Computed values

Within RPBE, the Zr vacancy on Al-terminated D023 Al3Zr(103) (ideal cut, lowest-energy termination) (remark: not checked against measurements; its lowest form is Al vacancy plus Al on Zr's site; this ideal face wouldn't be stable in equilibrium) is found to have an effective formation energy (against the bulk, stoichiometric crystal at 300 °C) of 0.53 eV.